Simulation summary

With PBEsol+DMFT, we obtain for the YRuSi (010) surface [#62] (film 4.3 angstroms in thickness) a largest lasting magnetic moment of any d shell in the paramagnetic regime of 0.036 μ_B, a largest equal-time local magnetic moment of any d shell of 1.431 μ_B and a quasiparticle mass enhancement of 1.054.

Calculations on U2Fe2Sn [#127] with MACE-MPA-0 (machine-learned potential) yield a formation energy of -0.1 eV/atom.